## YUO4 (Fddd)
r²SCAN results
total magnetic moment per atom: 0.17 μB per atom

## HfSc2MgTe6 (P-31m)
r²SCAN+rVV10 results
total magnetic moment per atom: 0.00 μB per atom

## gadolinium zirconate (Gd2Zr2O7) (Pmm2)
r²SCAN results
remark: the magnetic order is undecided
total magnetic moment per atom: 0.00 μB per atom

## Cd3MoN4 (I-42m)
r²SCAN results
total magnetic moment per atom: 0.00 μB per atom

## AlPd4Sr (P4/mmm)
r²SCAN results
total magnetic moment per atom: 0.00 μB per atom

## ScZrC (R3)
r²SCAN results
total magnetic moment per atom: 0.00 μB per atom

## CuInS2 (C222)
PBE0 results
total magnetic moment per atom: 0.00 μB per atom

## Th2RbSb3 (P-3m1)
r²SCAN+rVV10 results
total magnetic moment per atom: 0.00 μB per atom

## Pb3Ge2Se6 (R-3c)
r²SCAN results
total magnetic moment per atom: 0.00 μB per atom

## r-BS (R-3m)
vdW-DF-cx results
total magnetic moment per atom: 0.00 μB per atom

## BiLa3O6 (Ia-3)
r²SCAN results
total magnetic moment per atom: 0.00 μB per atom

## Ba4Y2Cu5FeO14 (Cmmm)
r²SCAN results
total magnetic moment per atom: 0.00 μB per atom